When Al$_3$CuTi$_5$ [P6$_3$/mcm] is calculated with r2SCAN, the formation enthalpy is -0.28 eV per atom. When Ni$_4$ScThLa$_2$ [Pm] is calculated with r2SCAN, the formation enthalpy is -0.35 eV per atom. When Nb$_4$TiHf$_2$C$_5$ [P3m1] is calculated with r2SCAN, the formation enthalpy is -0.81 eV per atom. We ran r2SCAN on Ti2CuHg [P4/nmm] and found that its formation enthalpy is -0.10 eV per atom. When YB$_2$C$_2$ [P4/mbm] is calculated with r2SCAN, the formation enthalpy is -0.54 eV per atom. We ran r2SCAN on Zr$_2$YN$_5$ [P4/mmm] and found that its formation enthalpy is -1.31 eV per atom. We ran r2SCAN on SmNiGa4 [Cmcm] and found that its formation enthalpy is -0.58 eV per atom. We ran r2SCAN+rVV10 on Mg4Rh2CuAgSb4 [Pc] and found that its formation enthalpy is -0.43 eV per atom. We ran HSE06 on WSn$_{15}$Ti$_8$O$_{48}$ [Cmm2] and found that its formation enthalpy is -2.16 eV per atom. We ran PBEsol on AgAlO2 [P63/mmc] and found that its formation enthalpy is -2.02 eV per atom. When Ta$_2$SbO$_6$F$_3$ [P-3c1] is calculated with r2SCAN, the formation enthalpy is -2.79 eV per atom. We ran r2SCAN+U on Cr$_5$O$_{12}$ [Ia-3d] and found that its formation enthalpy is -1.79 eV per atom. Experimentally, Cr5O12 (Pbcn) has a formation enthalpy of -2935.1 kJ/mol (298 K). When Al$_3$IrTa$_2$ [Pm] is calculated with r2SCAN, the formation enthalpy is -0.66 eV per atom. When Ti2TaC2N [P63/mmc] is calculated with r2SCAN, the formation enthalpy is -1.24 eV per atom. We ran r2SCAN on LiIrCuZn3 [P3m1] and found that its formation enthalpy is -0.25 eV per atom. When Sb$_4$As$_2$Te$_3$ [P-3m1] is calculated with r2SCAN+D4, the formation enthalpy is -0.04 eV per atom. We ran r2SCAN on Rb2HfO2(O2) [C2/c] (no spin) and found that its formation enthalpy is -2.34 eV per atom. We ran r2SCAN+D4 on Y$_8$Rh$_5$O$_{12}$H$_4$Se$_4$S$_4$ [P2/m] and found that its formation enthalpy is -2.30 eV per atom. We ran r2SCAN on IrCo$_3$Zr$_2$ [R-3m] and found that its formation enthalpy is -0.43 eV per atom. When V$_{12}$Ag$_{11}$O$_{36}$ [Cm] is calculated with r2SCAN, the formation enthalpy is -1.87 eV per atom. We ran r2SCAN on Rb3TlF4 [Pm-3m] and found that its formation enthalpy is -2.61 eV per atom. We ran r2SCAN on WB$_6$O$_{12}$ [R-3] and found that its formation enthalpy is -2.42 eV per atom. We ran r2SCAN on Ni(C$_4$H$_6$N$_8$)(N$_3$)$_2$ [P-1] and found that its formation enthalpy is 0.24 eV per atom. When PaLaO$_4$ [I4$_1$/amd] is calculated with HSE06, the formation enthalpy is -3.82 eV per atom.